Simulation summary

crystal & case & theory & remark & result \\
\hline
amorphous multicomponent oxide with In, Ga and Zn cations in a mole ratio of 3:1:1 & O atom (bonded to 1 In and 2 Ga; 2.80 Å from the defect) at interstitial H (charge +1; as a hydroxyl; nearest metals In at 2.5 Å, Ga at 2.6 Å, In at 2.7 Å, In at 2.7 Å and In at 2.7 Å) & HSE06 on r²SCAN geometries & such values missed their lab check; a learned potential made the glass & ¹⁷O quadrupole coupling constant (C_Q) 5.33 MHz \\
amorphous gallium zinc oxide with an atomic Ga:Zn ratio of 5:1 & O atom (bonded to 3 Ga and 1 Zn; 3.73 Å from the defect) at interstitial H (charge +1; as a hydroxyl; nearest metals Ga at 2.3 Å, Ga at 2.5 Å, Zn at 2.6 Å, Ga at 2.6 Å and Zn at 3.1 Å) & r2SCAN & such values missed their lab check; a learned potential made the glass & ¹⁷O quadrupole coupling constant (C_Q) 2.36 MHz; η$_{Q}$ 0.78 \\
amorphous In-Ga oxide (In:Ga = 1:1) & O atom (bonded to 3 In and 1 Ga; 3.77 Å from the defect) at interstitial H (charge -1; as H on metal; nearest metals Ga at 1.7 Å, In at 1.9 Å, Ga at 2.9 Å, Ga at 3.0 Å and In at 3.5 Å) & r2SCAN & such values missed their lab check; a learned potential made the glass; usually not the lowest form at this charge & ¹⁷O quadrupole coupling constant (C_Q) 2.44 MHz; η$_{Q}$ 0.30 \\
amorphous multicomponent oxide with In, Ga and Zn cations in a mole ratio of 2:3:1 & O atom (bonded to 1 In and 2 Ga; to 2 In and 2 Ga without the defect; 3.83 Å from the defect) at interstitial H (charge +1; as a hydroxyl; nearest metals Zn at 2.5 Å, Ga at 2.6 Å, In at 2.6 Å, In at 2.7 Å and In at 2.7 Å) & HSE06 on r²SCAN geometries & such values missed their lab check; a learned potential made the glass & ¹⁷O quadrupole coupling constant (C_Q) 4.97 MHz \\
amorphous multicomponent oxide with In, Ga and Zn cations in a mole ratio of 2:1:3 & O atom (bonded to 3 In; 3.17 Å from the defect) at an O vacancy holding one H (charge +1; as H on metal; the missing O was bonded to 2 In and 2 Zn; nearest metals Zn at 2.0 Å, In at 2.1 Å, In at 2.4 Å, Zn at 2.5 Å and Zn at 3.5 Å) & HSE06 on r²SCAN geometries & such values missed their lab check; a learned potential made the glass & ¹⁷O quadrupole coupling constant (C_Q) 5.61 MHz \\
amorphous gallium zinc oxide with an atomic Ga:Zn ratio of 1:5 & O atom (bonded to 1 Ga and 3 Zn; 2.73 Å from the defect) at an O vacancy (charge +2; the missing O was bonded to 1 Ga and 2 Zn; nearest metals Ga at 2.4 Å, Zn at 2.7 Å, Zn at 2.7 Å, Zn at 2.7 Å and Zn at 2.8 Å) & HSE06 on r²SCAN geometries & such values missed their lab check; a learned potential made the glass & ¹⁷O quadrupole coupling constant (C_Q) -3.09 MHz \\
amorphous gallium zinc oxide with an atomic Ga:Zn ratio of 1:2 & O atom (bonded to 1 Ga and 2 Zn; 2.82 Å from the defect) at an O vacancy holding one H (charge -1; as H on metal; the missing O was bonded to 3 Ga; nearest metals Ga at 1.5 Å, Ga at 1.9 Å, Ga at 2.0 Å, Zn at 2.5 Å and Zn at 3.4 Å) & LAK on r²SCAN geometries & such values missed their lab check; a learned potential made the glass; it may ionize in a larger cell; metals trap two of the electrons, and in HSE06 such forms are almost never as stable as charge +1 & ¹⁷O quadrupole coupling constant (C_Q) 3.83 MHz \\
amorphous indium gallium oxide with an atomic In:Ga ratio of 1:2 & O atom (neighbours Ga at 1.85 Å (which has 4 O), In at 2.08 Å (5 O), In at 2.19 Å (6 O); 2.56 Å from the defect) at interstitial H (charge -1; as H on metal; nearest metals Ga at 1.5 Å, Ga at 2.8 Å, Ga at 3.0 Å, Ga at 3.3 Å and In at 3.4 Å) & LAK on r²SCAN geometries & such values missed their lab check; a learned potential made the glass; usually not the lowest form at this charge & ¹⁷O quadrupole coupling constant (C_Q) 5.08 MHz; η$_{Q}$ 0.68 \\
amorphous In2O3 & O atom (bonded to 4 In; 3.04 Å from the defect) at an O vacancy holding one H (charge +1; as H on metal; the missing O was bonded to 4 In; nearest metals In at 1.9 Å, In at 2.2 Å, In at 2.2 Å, In at 2.7 Å and In at 3.4 Å) & LAK on r²SCAN geometries & such values missed their lab check; a learned potential made the glass & ¹⁷O quadrupole coupling constant (C_Q) -1.85 MHz \\
amorphous gallium zinc oxide with an atomic Ga:Zn ratio of 1:1 & O atom (bonded to 4 Zn; 2.98 Å from the defect) at an O vacancy holding one H (charge +1; as H on metal; the missing O was bonded to 1 Ga and 3 Zn; nearest metals Ga at 1.9 Å, Zn at 2.1 Å, Zn at 2.7 Å, Ga at 2.8 Å and Zn at 3.1 Å) & LAK on r²SCAN geometries & such values missed their lab check; a learned potential made the glass & ¹⁷O quadrupole coupling constant (C_Q) 2.28 MHz \\
amorphous In-Ga-Zn oxide (In:Ga:Zn = 1:4:1) & O atom (bonded to 3 Ga at 1.82 to 2.01 Å), defect-free, quenched sample 7 & HSE06 on r²SCAN geometries & such values missed their lab check; a learned potential made the glass & ¹⁷O quadrupole coupling constant (C_Q) 5.16 MHz \\
amorphous multicomponent oxide with In, Ga and Zn cations in a mole ratio of 3:2:1 & O atom (bonded to 3 In and 1 Ga at 1.98 to 2.29 Å), quenched sample no. 3, free of defects & HSE06 on r²SCAN geometries & such values missed their lab check; a learned potential made the glass & ¹⁷O quadrupole coupling constant (C_Q) 3.30 MHz \\
amorphous Ga-Zn oxide (Ga:Zn = 2:1) & O atom (bonded to 2 Ga at 1.79 to 1.83 Å), defect-free, quenched sample 3 & r2SCAN & such values missed their lab check; a learned potential made the glass & ¹⁷O quadrupole coupling constant (C_Q) -5.60 MHz; η$_{Q}$ 0.61 \\
amorphous indium gallium oxide with an atomic In:Ga ratio of 2:1 & O atom (bonded to 3 In and 1 Ga; 3.43 Å from the defect) at an O vacancy holding one H (charge -1; as H on metal; the missing O was bonded to 2 In and 2 Ga; nearest metals In at 1.6 Å, In at 2.0 Å, Ga at 2.2 Å, Ga at 3.0 Å and Ga at 3.3 Å) & LAK on r²SCAN geometries & such values missed their lab check; a learned potential made the glass; it may ionize in a larger cell; metals trap two of the electrons, and in HSE06 such forms are almost never as stable as charge +1; includes a lasting rearrangement of the glass & ¹⁷O quadrupole coupling constant (C_Q) -1.89 MHz \\
amorphous In-Ga oxide (In:Ga = 1:5) & O atom (bonded to 3 Ga; 2.95 Å from the defect) at an O vacancy (charge +2; the missing O was bonded to 1 In and 2 Ga; nearest metals Ga at 2.4 Å, Ga at 2.6 Å, In at 2.6 Å, In at 3.0 Å and Ga at 3.1 Å) & LAK on r²SCAN geometries & such values missed their lab check; a learned potential made the glass; includes a lasting rearrangement of the glass & ¹⁷O quadrupole coupling constant (C_Q) 5.74 MHz \\
amorphous In-Ga-Zn oxide (In:Ga:Zn = 1:3:2) & O atom (bonded to 1 In, 1 Ga and 2 Zn; 3.07 Å from the defect) at an O vacancy (charge +2; the missing O was bonded to 1 In, 1 Ga and 2 Zn; nearest metals Ga at 2.0 Å, Zn at 2.1 Å, Zn at 2.5 Å, In at 2.7 Å and Ga at 3.5 Å) & HSE06 on r²SCAN geometries & such values missed their lab check; a learned potential made the glass; includes a lasting rearrangement of the glass & ¹⁷O quadrupole coupling constant (C_Q) 2.28 MHz \\
amorphous indium zinc oxide with an atomic In:Zn ratio of 1:2 & O atom (bonded to 2 In and 1 Zn; to 2 In and 2 Zn without the defect; 3.93 Å from the defect) at an O vacancy (charge 0; the missing O was bonded to 2 In and 1 Zn; nearest metals Zn at 1.6 Å, In at 1.7 Å, In at 1.8 Å, In at 3.3 Å and Zn at 3.6 Å) & r2SCAN & such values missed their lab check; a learned potential made the glass & ¹⁷O quadrupole coupling constant (C_Q) 4.19 MHz; η$_{Q}$ 0.84 \\
amorphous In-Ga-Zn oxide (In:Ga:Zn = 1:3:6) & O atom (bonded to 1 Ga and 3 Zn at 1.94 to 2.10 Å), defect-free, quenched sample 6 & HSE06 on r²SCAN geometries & such values missed their lab check; a learned potential made the glass & ¹⁷O quadrupole coupling constant (C_Q) 6.01 MHz \\
amorphous multicomponent oxide with In, Ga and Zn cations in a mole ratio of 5:1:3 & O atom (bonded to 1 In, 1 Ga and 1 Zn at 1.83 to 2.13 Å), quenched sample no. 5, free of defects & r2SCAN & such values missed their lab check; a learned potential made the glass & ¹⁷O quadrupole coupling constant (C_Q) 4.34 MHz; η$_{Q}$ 0.52 \\
amorphous Ga$_{2}$O$_{3}$ (a-Ga$_{2}$O$_{3}$) & O atom (bonded to 3 Ga; 3.89 Å from the defect) at interstitial H (charge -1; as a hydroxyl; nearest metals Ga at 2.3 Å, Ga at 2.3 Å, Ga at 2.4 Å, Ga at 2.5 Å and Ga at 2.9 Å) & HSE06 on r²SCAN geometries & such values missed their lab check; a learned potential made the glass; metals trap two of the electrons; includes a lasting rearrangement of the glass & ¹⁷O quadrupole coupling constant (C_Q) 5.45 MHz \\
amorphous In-Ga oxide (In:Ga = 3:1) & O atom (bonded to 4 In; 3.97 Å from the defect) at interstitial H (charge +1; as a hydroxyl; nearest metals Ga at 2.5 Å, In at 2.5 Å, Ga at 2.7 Å, In at 2.7 Å and Ga at 3.0 Å) & HSE06 on r²SCAN geometries & such values missed their lab check; a learned potential made the glass; includes a lasting rearrangement of the glass & ¹⁷O quadrupole coupling constant (C_Q) 2.51 MHz \\
amorphous multicomponent oxide with In, Ga and Zn cations in a mole ratio of 4:1:1 & O atom (bonded to 4 In; 2.96 Å from the defect) at interstitial H (charge +1; as a hydroxyl; nearest metals In at 2.5 Å, In at 2.6 Å, In at 2.6 Å, In at 2.7 Å and Ga at 2.8 Å) & r2SCAN & such values missed their lab check; a learned potential made the glass; the sign means little, as η is near 1 & ¹⁷O quadrupole coupling constant (C_Q) 1.25 MHz; η$_{Q}$ 0.94 \\
amorphous indium zinc oxide with an atomic In:Zn ratio of 5:1 & O atom (of a hydroxyl; neighbours Zn at 2.04 Å (which has 4 O), In at 2.25 Å (6 O), In at 2.37 Å (6 O); H at 0.969 Å; 0.97 Å from the defect) at interstitial H (charge +1; as a hydroxyl; nearest metals Zn at 2.3 Å, Zn at 2.3 Å, In at 2.5 Å, In at 2.6 Å and In at 2.7 Å) & LAK on r²SCAN geometries & such values missed their lab check; a learned potential made the glass & ¹⁷O quadrupole coupling constant (C_Q) -6.44 MHz; η$_{Q}$ 0.28 \\
a-InGaZnO$_{4}$ cooled at a rate of 270 × 10¹² K/s & O atom (bonded to 2 Ga and 1 Zn; 3.34 Å from the defect) at an O vacancy with one H 2.3 Å away (charge -1; as H on metal; the missing O was bonded to 2 In and 2 Zn; the metals nearest to the vacant site are Zn at 1.6 Å, In at 1.8 Å, Zn at 1.9 Å, In at 2.3 Å and Ga at 3.4 Å) & HSE06 on r²SCAN geometries & such values missed their lab check; a learned potential made the glass; it may ionize in a larger cell; metals trap two of the electrons, and in HSE06 such forms are almost never as stable as charge +1 & ¹⁷O quadrupole coupling constant (C_Q) 5.71 MHz \\
amorphous multicomponent oxide with In, Ga and Zn cations in a mole ratio of 10:1:1 & O atom (bonded to 3 In and 1 Zn; 3.45 Å from the defect) at an O vacancy holding one H (charge +1; as H on metal; the missing O was bonded to 2 In and 1 Ga; nearest metals In at 1.8 Å, In at 2.2 Å, Ga at 2.8 Å, In at 3.2 Å and In at 3.6 Å) & HSE06 on r²SCAN geometries & such values missed their lab check; a learned potential made the glass & ¹⁷O quadrupole coupling constant (C_Q) -4.94 MHz \\
amorphous indium zinc oxide with an atomic In:Zn ratio of 2:1 & O atom (neighbours In at 2.04 Å (which has 4 O), In at 2.11 Å (5 O), In at 2.30 Å (5 O), In at 2.35 Å (6 O); 2.62 Å from the defect) at an O vacancy holding one H (charge +1; as H on metal; the missing O was bonded to 3 In and 1 Zn; nearest metals In at 1.9 Å, In at 2.3 Å, In at 2.3 Å, Zn at 2.7 Å and In at 3.3 Å) & HSE06 on r²SCAN geometries & such values missed their lab check; a learned potential made the glass & ¹⁷O quadrupole coupling constant (C_Q) -1.91 MHz; η$_{Q}$ 0.68 \\
amorphous indium zinc oxide with an atomic In:Zn ratio of 1:3 & O atom (bonded to 4 Zn; to 3 Zn without the defect; 2.83 Å from the defect) at two interstitial H from a split H2 (charge 0; as one H on metal and a hydroxyl; the metals nearest to either H are Zn at 1.6 Å, Zn at 2.3 Å, Zn at 2.4 Å, Zn at 2.4 Å and Zn at 2.6 Å) & LAK on r²SCAN geometries & such values missed their lab check; a learned potential made the glass & ¹⁷O quadrupole coupling constant (C_Q) 2.84 MHz \\
amorphous multicomponent oxide with In, Ga and Zn cations in a mole ratio of 2:1:1 & O atom (bonded to 3 Ga; 3.30 Å from the defect) at an O vacancy with one H 3.1 Å away (charge -1; as H on metal; the missing O was bonded to 1 Ga and 2 Zn; the metals nearest to the vacant site are Zn at 1.6 Å, Ga at 1.6 Å, Zn at 2.2 Å, Zn at 2.6 Å and In at 3.3 Å) & LAK on r²SCAN geometries & such values missed their lab check; a learned potential made the glass; the structure isn't a minimum in HSE06; it may ionize in a larger cell; metals trap two of the electrons, and in HSE06 such forms are almost never as stable as charge +1 & ¹⁷O quadrupole coupling constant (C_Q) 4.01 MHz \\
amorphous In-Ga-Zn oxide (In:Ga:Zn = 5:1:6) & O atom (bonded to 2 In and 2 Ga; 3.95 Å from the defect) at an O vacancy (charge 0; the missing O was bonded to 2 In and 2 Zn; nearest metals In at 1.7 Å, Zn at 1.7 Å, In at 2.4 Å, Zn at 2.7 Å and Zn at 3.1 Å) & HSE06 on r²SCAN geometries & such values missed their lab check; a learned potential made the glass & ¹⁷O quadrupole coupling constant (C_Q) 3.33 MHz \\